Computed values

| Crystal | Symmetry | Case | Method | Remark | Calculated bandgap energy [eV] |
|---|---|---|---|---|---|
| monoclinic Ag2Zn8Ga(001) surface | C2/m | thickness t = 12.7 Å | HISS | - | 0.0 |
| tetragonal Fe5AlSi4(110) surface | P4/mmm | thickness t = 7.8 Å | DFT (PBEsol) | - | 0.0 |
| tetragonal Rb2KTcO4(100) surface | I-4 | thickness t = 12.7 Å | DFT (r2SCAN) | - | 0.6 |
| tetragonal Fe2CoPt2Ni(110) surface | P4mm | thickness t = 3.7 Å | hybrid DFT (HSE06) | - | 0.0 |
| tetragonal CrPd8(110) surface | I4/mmm | thickness t = 11.6 Å | HSE03 | not the ground state | 0.0 |
| PoSbBr | P3m1 | sheet, 4 layers | HSE06+D3(BJ) | - | 0.0 |
| orthorhombic CaPdIn2(001) surface | Cmcm | thickness t = 7.7 Å | HSE03 | - | 0.0 |
| tetragonal Fe5Co3Pd2(101) surface | P4/mmm | thickness t = 10.8 Å | DFT (r2SCAN) | - | 0.0 |
| monoclinic Sn2Se3Te | Pm | - | HSE06+D3 | - | 0.5 |
| Ba2Mg4SbAsBi2 | Cm | - | GLLB-SC | - | 1.6 |
| cubic Rb2SnBr6 | - | - | DFT (PBEsol) | - | 1.1 |
| MgHf4Zr5 | P4/mmm | (110) surface, 8.9 Å film | DFT (r2SCAN) | - | 0.0 |